Simulation summary

Formula  Space group  Method  Result  experiment
P4O6  P21/m  r²SCAN+rVV10  linear pressure coefficient of E$_g$ -131 meV/GPa; computed change in band gap per unit volumetric strain 1.54 eV; computed slope of the minimum direct gap vs. ln(V/V$_0$) 1.25 eV; modulus of hydrostatic compression 11.8 GPa  -
BiCrNbO$_6$  Cmm2, No. 35  r²SCAN+U  linear pressure coefficient of E$_g$ 1.4 meV/GPa; computed change in band gap per unit volumetric strain -0.26 eV; computed slope of the minimum direct gap vs. ln(V/V$_0$) -1.75 eV; logarithmic volume derivative of the magnetic moment 0.23; modulus of hydrostatic compression 184 GPa  -
Ca$_4$Mn$_3$O$_3$(BO$_3$)$_3$(CO$_3$)  P6$_3$, No. 173  r²SCAN+U  linear pressure coefficient of E$_g$ 15.4 meV/GPa; computed change in band gap per unit volumetric strain -1.74 eV; computed slope of the minimum direct gap vs. ln(V/V$_0$) -2.54 eV; logarithmic volume derivative of the magnetic moment 0.15; modulus of hydrostatic compression 113 GPa  -
C$_{10}$H$_{13}$AgO$_2$S$_2$  P$\bar{1}$, No. 2  r²SCAN+rVV10  linear pressure coefficient of E$_g$ -166 meV/GPa; computed change in band gap per unit volumetric strain 1.81 eV; computed slope of the minimum direct gap vs. ln(V/V$_0$) 1.87 eV; modulus of hydrostatic compression 11.0 GPa  -
C4H10N8NiS2  C2/c  r²SCAN+rVV10  linear pressure coefficient of E$_g$ 16.5 meV/GPa; computed change in band gap per unit volumetric strain -0.37 eV; computed slope of the minimum direct gap vs. ln(V/V$_0$) -0.35 eV; modulus of hydrostatic compression 22.3 GPa  -
Bi$_{13}$O$_{20}$  I23, No. 197  r2SCAN  linear pressure coefficient of E$_g$ -14.9 meV/GPa; computed change in band gap per unit volumetric strain 0.86 eV; computed slope of the minimum direct gap vs. ln(V/V$_0$) 4.68 eV; modulus of hydrostatic compression 57.8 GPa  -
Sr$_2$LaInSe$_4$  P2/m, No. 10  r²SCAN+rVV10  linear pressure coefficient of E$_g$ -122 meV/GPa; computed change in band gap per unit volumetric strain 5.52 eV; computed slope of the minimum direct gap vs. ln(V/V$_0$) 4.55 eV; modulus of hydrostatic compression 45.2 GPa  -
tetragonal CsAuCl$_3$ perovskite  I4/mmm, No. 139  r²SCAN+rVV10  linear pressure coefficient of E$_g$ -240 meV/GPa; computed change in band gap per unit volumetric strain 4.96 eV; computed slope of the minimum direct gap vs. ln(V/V$_0$) 4.57 eV; modulus of hydrostatic compression 20.6 GPa  -
Ag$_2$CuRhF$_6$  P2$_1$/c, No. 14  r2SCAN  linear pressure coefficient of E$_g$ 1.9 meV/GPa; computed change in band gap per unit volumetric strain -0.17 eV; computed slope of the minimum direct gap vs. ln(V/V$_0$) -0.40 eV; modulus of hydrostatic compression 89.8 GPa  -
K4Zr5O12  P-3m1  r2SCAN  linear pressure coefficient of E$_g$ -10.7 meV/GPa; computed change in band gap per unit volumetric strain 1.48 eV; computed slope of the minimum direct gap vs. ln(V/V$_0$) 1.48 eV; modulus of hydrostatic compression 139 GPa  -
Ca$_3$MgO$_4$  Cmmm, No. 65  r2SCAN  linear pressure coefficient of E$_g$ -6.1 meV/GPa; computed change in band gap per unit volumetric strain 0.76 eV; computed slope of the minimum direct gap vs. ln(V/V$_0$) 0.41 eV; modulus of hydrostatic compression 125 GPa  -
KReO4  I41/a  r2SCAN  linear pressure coefficient of E$_g$ -40.9 meV/GPa; computed change in band gap per unit volumetric strain 1.05 eV; computed slope of the minimum direct gap vs. ln(V/V$_0$) 1.05 eV; modulus of hydrostatic compression 25.6 GPa  bulk modulus 18 GPa
ilmenite-type calcium stannate  -  r2SCAN  linear pressure coefficient of E$_g$ 43.5 meV/GPa; computed change in band gap per unit volumetric strain -5.84 eV; computed slope of the minimum direct gap vs. ln(V/V$_0$) -6.55 eV; modulus of hydrostatic compression 134 GPa  CaSnO3 (Pnma): bulk modulus 163 GPa
MnScInF$_6$  P312, No. 149  r²SCAN+U  linear pressure coefficient of E$_g$ -179 meV/GPa; computed change in band gap per unit volumetric strain 4.71 eV; logarithmic volume derivative of the magnetic moment 0.00; modulus of hydrostatic compression 26.3 GPa  -
spinel sodium tungstate  -  r2SCAN  linear pressure coefficient of E$_g$ 16.9 meV/GPa; computed change in band gap per unit volumetric strain -1.02 eV; computed slope of the minimum direct gap vs. ln(V/V$_0$) -1.06 eV; modulus of hydrostatic compression 60.3 GPa  -
BaVO2(PO4)  P21/c  r2SCAN  linear pressure coefficient of E$_g$ 13.8 meV/GPa; computed change in band gap per unit volumetric strain -0.94 eV; computed slope of the minimum direct gap vs. ln(V/V$_0$) -1.14 eV; modulus of hydrostatic compression 68.5 GPa  -
OsC$_6$N$_4$H$_8$Cl$_4$  P$\bar{1}$, No. 2  r²SCAN+rVV10  linear pressure coefficient of E$_g$ -18.9 meV/GPa; computed change in band gap per unit volumetric strain 0.29 eV; computed slope of the minimum direct gap vs. ln(V/V$_0$) 0.09 eV; logarithmic volume derivative of the magnetic moment 0.13; modulus of hydrostatic compression 15.5 GPa  -
Ag$_3$BeF$_5$  I4/mcm, No. 140  r2SCAN  linear pressure coefficient of E$_g$ -4.3 meV/GPa; computed change in band gap per unit volumetric strain 0.31 eV; computed slope of the minimum direct gap vs. ln(V/V$_0$) 0.31 eV; modulus of hydrostatic compression 71.7 GPa  -
Ba3SnO5  I4/mcm  r2SCAN  linear pressure coefficient of E$_g$ 16.4 meV/GPa; computed change in band gap per unit volumetric strain -1.11 eV; computed slope of the minimum direct gap vs. ln(V/V$_0$) -1.11 eV; modulus of hydrostatic compression 67.3 GPa  -
Ca2Ti3O8  C2/m  r2SCAN  linear pressure coefficient of E$_g$ 7.4 meV/GPa; computed change in band gap per unit volumetric strain -1.03 eV; computed slope of the minimum direct gap vs. ln(V/V$_0$) -1.58 eV; modulus of hydrostatic compression 139 GPa  -
LaPtO3  C2/m  r2SCAN  linear pressure coefficient of E$_g$ 15.3 meV/GPa; computed change in band gap per unit volumetric strain -2.39 eV; computed slope of the minimum direct gap vs. ln(V/V$_0$) -2.39 eV; modulus of hydrostatic compression 156 GPa  -
Ba$_6$Bi$_2$SbAs  P2$_1$/c, No. 14  r²SCAN+rVV10  linear pressure coefficient of E$_g$ 19.4 meV/GPa; computed change in band gap per unit volumetric strain -0.46 eV; computed slope of the minimum direct gap vs. ln(V/V$_0$) -0.46 eV; modulus of hydrostatic compression 23.9 GPa  -
Sr$_3$MnSnO$_7$  I4mm, No. 107  r²SCAN+U  linear pressure coefficient of E$_g$ 29.0 meV/GPa; computed change in band gap per unit volumetric strain -4.19 eV; computed slope of the minimum direct gap vs. ln(V/V$_0$) -4.19 eV; logarithmic volume derivative of the magnetic moment 0.47; modulus of hydrostatic compression 144 GPa  -
palmierite (potassium lead sulfate)  -  r2SCAN  linear pressure coefficient of E$_g$ 58.9 meV/GPa; computed change in band gap per unit volumetric strain -2.81 eV; computed slope of the minimum direct gap vs. ln(V/V$_0$) -3.38 eV; modulus of hydrostatic compression 47.7 GPa  -